First-principles data

[r²SCAN+rVV10] glassy (La2O3)0.536(HfO2)0.4(Ta2O5)0.064 (remark: a learned potential made the glass): ⟨Z*⟩ of Hf = 4.76 e, ⟨Z*⟩ of La = 4.17 e, ⟨Z*⟩ of O = -2.60 e, ⟨Z*⟩ of Ta = 5.70 e